Simulation summary

formula; system; method; remark; result
4H-SiC; defect pair of H in an interstitial position and Mg incorporated on the Si sublattice, k-type Si site, M = 2 μB (q = +1), M = 1 μB (q = 0), metastable structure at q = +1; HISS; such values missed their lab check; "relaxation energy (charge +1, from the geometry of charge 0) 0.37 eV; Huang Rhys factor (charge +1, from the geometry of charge 0) 6.0; effective phonon energy (charge +1, along the +1/0 configuration coordinate) 53 meV; relaxation energy (charge 0, from the geometry of charge +1) 0.44 eV; Huang Rhys factor (charge 0, from the geometry of charge +1) 6.8; effective phonon energy (charge 0, along the +1/0 configuration coordinate) 57 meV"
(0001)-oriented β-Si3N4 with 6.0 NH2 and 6.0 NH surface species per nm²; band of the antisymmetric N-H stretch of NH2 bonded to Hf (2 modes per cell) at the reacting site after the step N-Hf(NH2)(NMe2)2* + NH3 → N-Hf(NH2)2(NMe2)* + HNMe2 (earlier: Hf(NMe2)4 binds at N-H and loses NMe2 as HNMe2, then NH3 replaces the grafted group's NMe2 with NH2, releasing HNMe2), cell covering 1.5 square nanometres; r²SCAN+rVV10; "not checked against measurements; the product may have lower forms"; infrared intensity (per cell, field normal to the surface) 0.5 km/mol
H-terminated Ge(111) (one H per surface Ge atom); "etch step (*Ge)GeF3 + HF(g) + HF(g) → *GeH + GeF4(g) + HF(g) (HF breaking the last Ge-Ge back bond, with a second HF as the proton's relay; once the site has reacted with 2 HF), computational cell spanning 1.25 nm² in the surface plane"; HSE06-D3(BJ)//r²SCAN+rVV10; "r2SCAN+rVV10 missed its lab check on barriers; other bonds change too"; "activation barrier (from the adsorbed state) 2.39 eV; transition-state energy (relative to the separated reactants) 1.59 eV"
Si DB (N_3 back-bonds) with added H, Si3N4 on polar Al0.25Ga0.75N, near-interface; depth 5.1 Å in a-Si3N4 from interface 2 with the N face (000-1) of Al0.25Ga0.75N; HSE; one site in one model; net spin moment (charge state 0) 0.00 μB
reaction NiCpN* → Ni(Cp)* + N* on Al-terminated NiAl(100); -; RPBE//rev-vdW-DF2; -; activation barrier from the adsorbed reactant 0.44 eV
CH3CH2OH* → CH3CH2O* + H* on Ru(0001) precovered with 2.9 PF3/nm²; 1.02 nm² of surface per periodic cell; harmonic transition-state theory on rev-vdW-DF2; this method missed its lab check on clean surfaces' barriers; "log10 of the forward rate constant in s⁻¹ (200 °C) 6.9; log10 of the forward rate constant in s⁻¹ (300 °C) 8.0; log10 of the forward rate constant in s⁻¹ (400 °C) 8.8; log10 of the backward rate constant in s⁻¹ (300 °C, per site at unit coverages) 2.2"
the gas-phase dissociation Si(NMe2)3(NEtMe)⁺ → Si(NMe2)2(NEtMe) + NMe2⁺ (rearranged); -; ωB97M-V//ωB97X-D3(BJ); not checked against measurements; dissociation energy at 0 K 2.84 eV
amorphous ternary oxide containing indium and gallium in a mole ratio of 1 to 2; "Ga atom (neighbours O at 1.83, 1.84 and 1.86 Å; H at 1.63 Å; nearest metal Ga at 2.84 Å; 1.63 Å from the defect) at an O vacancy holding one H (charge +1; as H on metal; the missing O was bonded to 2 In and 2 Ga; nearest metals Ga at 1.9 Å, In at 2.1 Å, In at 2.3 Å, Ga at 2.5 Å and Ga at 3.7 Å)"; HSE06 ΔSCF on r²SCAN geometries; "not checked against measurements; a learned potential made the glass; the structure isn't a minimum in HSE06; without the cell's charged background, about 0.2 eV higher per unit of positive charge"; core-level Ga 2p binding-energy shift (relative to its element's mean in the defect-free film) 0.28 eV